DFT results

## tetragonal ZrO₂ (P42/nmc) doped with carbon on 1.56% of the anion sites, charge-balanced by oxygen vacancies on 1.56% of the O sites, fully relaxed Zr₃₂CO₆₂ supercell
DFT (LDA) results
remark: the same calculation in r2SCAN+rVV10 missed its lab check
energy relative to the polar orthorhombic Pca2_1 phase: -14.8 meV per formula unit